First-principles data

1. amorphous InGaZnO₄, O atom (bonded to 2 In and 1 Ga; to 2 In, 1 Ga and 1 Zn without the defect; 2.59 Å from the defect) at an O vacancy holding one H (charge -1; as H on metal; the missing O was bonded to 1 In, 2 Ga and 1 Zn; nearest metals Zn at 1.8 Å, Ga at 2.2 Å, Ga at 2.4 Å, In at 2.5 Å and Ga at 2.9 Å): DFT (r2SCAN) (remark: not checked against measurements; a learned potential made the glass; it may ionize in a larger cell; metals trap two of the electrons, and in HSE06 such forms are almost never as stable as charge +1; includes a lasting rearrangement of the glass; without the cell's charged background, about 0.2 eV higher per unit of positive charge; with the core hole its sign may differ) initial-state O 1s core-level shift (CLS) from the mean O binding energy in the defect-free film 0.07 eV, O 1s binding energy shift in the initial-state approximation, relative to the same atom without the defect 0.27 eV